Calculated properties

MgPbC4N4S4 [I-4] was studied in DFT (PBEsol) (remark: doubtful), where its directionally averaged hole effective mass (harmonic mean) equals 1.956 m0. GaAl3P2Sb2 [Cm] was studied in DFT (PBEsol) (remark: doubtful), where its directionally averaged hole effective mass (harmonic mean) equals 0.201 m0. Zn2Cd3S3Te2 [C2] was studied in MVS, where its directionally averaged hole effective mass (harmonic mean) equals 0.458 m0. Within r2SCAN+D4, NaCd2InSe2S2 [Fmm2] is found to have a directionally averaged hole effective mass (harmonic mean) of 0.459 m0, an ω_max(Γ) of the simulation cell of 307.7 1/cm and an excess enthalpy over a mechanical mixture of I-42m NaCd2InS4 and I-42m NaCd2InSe4 of 2.664 meV per atom. Cd3Ga3Sb3SeS2 [Cm] was studied in r2SCAN meta-GGA, where its directionally averaged hole effective mass (harmonic mean) equals 0.118 m0, its ω_max(Γ) of the simulation cell equals 300.1 1/cm and its excess enthalpy over a mechanical mixture of R3m CdGaSbSe and R3m CdGaSbS equals -0.168 meV per atom. Within r2SCAN meta-GGA, ScAl4Sb4P [I-4] is found to have a directionally averaged hole effective mass (harmonic mean) of 0.859 m0, a modulus of rigidity (Hill average) of 22.27 GPa, a Hill Young's modulus E_H of 59.16 GPa, a single-crystal elastic constant C11 of 79.87 GPa, a single-crystal elastic constant C12 of 43.03 GPa and a single-crystal elastic constant C13 of 47.06 GPa. Within r2SCAN meta-GGA, GaAl2BAs4 [Amm2] is found to have a directionally averaged hole effective mass (harmonic mean) of 0.202 m0. Within DFT (PBEsol), InAl4SbAs4 [R3m] is found to have a directionally averaged hole effective mass (harmonic mean) of 0.225 m0, a modulus of rigidity (Hill average) of 33.87 GPa, a Hill Young's modulus E_H of 86.32 GPa, a single-crystal elastic constant C11 of 114.6 GPa and a single-crystal elastic constant C12 of 40.56 GPa. MgZn3CdTe5 [P1] was studied in r2SCAN meta-GGA, where its directionally averaged hole effective mass (harmonic mean) equals 0.269 m0, its modulus of rigidity (Hill average) equals 19.55 GPa, its Hill Young's modulus E_H equals 51.21 GPa, its ω_max(Γ) of the simulation cell equals 253.5 1/cm, its excess enthalpy over a mechanical mixture of I-4 MgZn4Te5 and I-4 MgCd4Te5 equals 2.608 meV per atom and its Poisson's ratio (Hill) equals 0.310. Within DFT (PBEsol), AgScS2 [P3m1] is found to have a directionally averaged hole effective mass (harmonic mean) of 0.433 m0, a modulus of rigidity (Hill average) of 20.66 GPa, a Hill Young's modulus E_H of 57.07 GPa, a single-crystal elastic constant C11 of 114.1 GPa and a single-crystal elastic constant C12 of 54.36 GPa. Be2ZnCdTe4 [Pm] was studied in r2SCAN meta-GGA (remark: doubtful), where its directionally averaged hole effective mass (harmonic mean) equals 0.341 m0. SrMgCdAs2O8 [R3] was studied in r2SCAN meta-GGA (remark: doubtful), where its directionally averaged hole effective mass (harmonic mean) equals 3.891 m0. LaNiSb [F-43m] was studied in DFT (PBEsol), where its directionally averaged hole effective mass (harmonic mean) equals 0.261 m0, its modulus of rigidity (Hill average) equals 41.33 GPa, its Hill Young's modulus E_H equals 107.3 GPa, its single-crystal elastic constant C11 equals 196.8 GPa and its single-crystal elastic constant C12 equals 34.92 GPa. CaBi2ZrO6 [R3] was studied in r2SCAN+D3(BJ) (remark: doubtful), where its directionally averaged hole effective mass (harmonic mean) equals 2.903 m0. Within WC, BaPtH2 [R-3m] is found to have a directionally averaged hole effective mass (harmonic mean) of 0.544 m0. Within DFT (PBEsol), MgAg2SnS4 [P-42m] is found to have a directionally averaged hole effective mass (harmonic mean) of 0.280 m0, a modulus of rigidity (Hill average) of 15.44 GPa, a Hill Young's modulus E_H of 42.77 GPa, a single-crystal elastic constant C11 of 73.36 GPa and a single-crystal elastic constant C12 of 56.70 GPa. Within DFT (PBEsol), Na4AuI2Cl [P2/m] (remark: doubtful) is found to have a directionally averaged hole effective mass (harmonic mean) of 0.752 m0. Within DFT (PBEsol), Y3BiO7 [Cmcm] is found to have a directionally averaged hole effective mass (harmonic mean) of 1.466 m0, a modulus of rigidity (Hill average) of 79.21 GPa, a Hill Young's modulus E_H of 203.0 GPa, a Poisson's ratio (Hill) of 0.281, an isotropic aggregate V_P of 6.328 km/s and a transverse sound velocity v_t of the polycrystalline aggregate of 3.491 km/s. Sc2AsPS8 [P1] was studied in rVV10, where its directionally averaged hole effective mass (harmonic mean) equals 1.361 m0, its modulus of rigidity (Hill average) equals 14.34 GPa, its Hill Young's modulus E_H equals 36.16 GPa, its ω_max(Γ) of the simulation cell equals 552.8 1/cm, its excess enthalpy over a mechanical mixture of P-1 ScPS4 and P-1 ScAsS4 equals 2.655 meV per atom and its Poisson's ratio (Hill) equals 0.261. Within HSE06 hybrid DFT, K2AgLiTeSe [I2_12_12_1] (remark: doubtful) is found to have a directionally averaged hole effective mass (harmonic mean) of 0.527 m0. NaGeP [R3m] was studied in TASK, where its directionally averaged hole effective mass (harmonic mean) equals 0.527 m0. Cd4HgZnTe6 [P3m1] was studied in DFT-LDA, where its directionally averaged hole effective mass (harmonic mean) equals 0.119 m0. Within DFT (PBEsol), KRbRuO2Cl4 [I-4m2] (remark: doubtful) is found to have a directionally averaged hole effective mass (harmonic mean) of 2.687 m0. In2S2Te [I4_1md] was studied in optPBE-vdW (remark: doubtful), where its directionally averaged hole effective mass (harmonic mean) equals 2.466 m0. Within OFR2, BaHN [I4mm] is found to have a directionally averaged hole effective mass (harmonic mean) of 0.756 m0. AuAlS2 [P6_3/mmc] was studied in PBEsol+D3(BJ), where its directionally averaged hole effective mass (harmonic mean) equals 0.600 m0, its modulus of rigidity (Hill average) equals 30.76 GPa, its Hill Young's modulus E_H equals 83.15 GPa, its single-crystal elastic constant C11 equals 122.1 GPa and its single-crystal elastic constant C12 equals 43.20 GPa. Within DFT-LDA, TlClBr2 [P1] is found to have a directionally averaged hole effective mass (harmonic mean) of 1.804 m0. Within mBEEF, Sc2O2ClI [P4mm] is found to have a directionally averaged hole effective mass (harmonic mean) of 0.632 m0. Within DFT (PBEsol), Mg4Cd2TeSe5 [P1] is found to have a directionally averaged hole effective mass (harmonic mean) of 0.484 m0, a modulus of rigidity (Hill average) of 13.95 GPa, a Hill Young's modulus E_H of 38.03 GPa, an ω_max(Γ) of the simulation cell of 285.9 1/cm, an excess enthalpy over a mechanical mixture of Cmc21 Mg2CdTe3 and Cmc21 Mg2CdSe3 of 7.634 meV per atom and a Poisson's ratio (Hill) of 0.363. Within LAK, RbLi2SeCl [I4mm] is found to have a directionally averaged hole effective mass (harmonic mean) of 1.819 m0. Mg2Zn2TeS3 [Cm] was studied in r2SCAN meta-GGA (remark: doubtful), where its directionally averaged hole effective mass (harmonic mean) equals 0.480 m0. Within rVV10, AuC4N3 [Ima2] (remark: doubtful: it relaxed to a cell whose proportions differ from the given one's by over 8%) is found to have a directionally averaged hole effective mass (harmonic mean) of 1.654 m0.